Crystal	System	Method	Remark	Result
a free-standing (110) film of 8 cation layers cut from monoclinic (P21/c) Hf0.5Zr0.5O2	Hf and Zr in alternate planes, with 4 H2O taken up on each face per 38 Å² cell	r²SCAN+rVV10	not checked against measurements; some molecules are loosely bound and turn easily; sensitive to the arrangement of H	mean bond length in cation layer 1 (counted from the face with the higher vacuum level) 2.132 Å; mean bond length in cation layer 2 (counted from the face with the higher vacuum level) 2.132 Å; mean bond length in cation layer 3 (counted from the face with the higher vacuum level) 2.135 Å; mean bond length in cation layer 4 (counted from the face with the higher vacuum level) 2.135 Å; mean bond length in cation layer 5 (counted from the face with the higher vacuum level) 2.136 Å; mean bond length in cation layer 6 (counted from the face with the higher vacuum level) 2.135 Å
free-standing (101) slab of tetragonal (P42/nmc) HfO$_{2}$ with 3 cation layers	orientation given for a 3.6 × 3.6 × 5.2 Å bulk cell, each surface carrying 4 adsorbed H$_{2}$O per 45 Å²	r²SCAN+rVV10	not checked against measurements; it may have no barrier to the lower form; only metastable	mean bond length in cation layer 1 (counted from the surface, mean of both faces) 2.114 Å; mean bond length in cation layer 2 (counted from the surface, mean of both faces) 2.134 Å
free-standing (011) slab of monoclinic (P21/c) ZrO$_{2}$ with 8 cation layers	each surface carrying 1 added HF per 38 Å²	r²SCAN+rVV10	not checked against measurements	mean bond length in cation layer 1 (counted from the surface, mean of both faces) 2.092 Å; mean bond length in cation layer 2 (counted from the surface, mean of both faces) 2.141 Å; mean bond length in cation layer 3 (counted from the surface, mean of both faces) 2.140 Å; mean bond length in cation layer 4 (counted from the surface, mean of both faces) 2.141 Å
unsupported (110) slab of rutile SnO$_{2}$ (space group P42/mnm) containing 3 cation layers	clean surface	r²SCAN+rVV10	not checked against measurements	mean bond length in cation layer 1 (counted from the surface, mean of both faces) 2.050 Å; mean bond length in cation layer 2 (counted from the surface, mean of both faces) 2.060 Å